Simulation summary

At the DFT-r2SCAN level, a (010) slab of C49 ZrSi2 shows a γ_surf of 1.84 J/m^2.
At the DFT-HSE06 level, DyTiSbO6 (space group No. 149) shows a formation enthalpy of -2.70 eV/atom.
According to vdW-DF-cx, Ti2Nb3Mo4 (space group P-3m1) has an average volume per atom of 16.1 Å³/atom.
At the r²SCAN+U level, CuTi2O2(PO4)2 (space group No. 14) shows a formation enthalpy of -2.63 eV/atom.